DFT results

[HSE06 hybrid DFT] O_3≡Si• defect near the SiO2/Si(001) interface (model 2), 2.6 Å into the amorphous SiO2 from interface 1, total charge +1, reaction: Si-H → bare Si + H on a nearby anion (remark: one path at one site in one model; the products have a lower arrangement; this method missed its lab check): final-state total energy relative to the neutral passivated site plus a hole at the Si valence-band top = 3.01 eV